With ωB97X-D3(BJ), we obtain for gaseous FeCpEt(CO)2 (name: dicarbonyl(cyclopentadienyl)(ethyl)iron) a Hirshfeld charge on the Fe atom of 0.04 e, a Hirshfeld charge on the cyclopentadienyl ligand of 0.09 e, a Hirshfeld charge on the ethyl ligand of -0.13 e and a Hirshfeld charge on each carbonyl ligand of 0.00 e. With ωB97X-D3(BJ), we obtain for gaseous Fe(CO)4(PF3) (name: tetracarbonyl(trifluorophosphine)iron) a Hirshfeld charge on the Fe atom of -0.13 e, a least positive Hirshfeld charge on one carbonyl ligand of 0.00 e, a most positive Hirshfeld charge on one carbonyl ligand of 0.05 e and a Hirshfeld charge on the trifluorophosphine ligand of 0.04 e.